DFT results

At the r2SCAN meta-GGA level, the MgNi4Zn8 (111) surface (#139) (spin-paired calculation) shows a surface energy per unit area of 1.5 J/m^2.

At the r2SCAN+rVV10 level, CsBiCl4 (Cmc21) shows a theoretical density of 3.94 g/cm³, an energy relative to competing phases of 34 meV/atom and a cohesive energy of 3.07 eV/atom.

At the r2SCANh level, MgGa2SiAs4 (I-42m) shows a magnetization M of 0.0 μB/atom.

According to r2SCAN meta-GGA, the ordered ZnTe0.5S0.5 (001) surface (#122) has a surface energy per unit area of 0.5 J/m^2.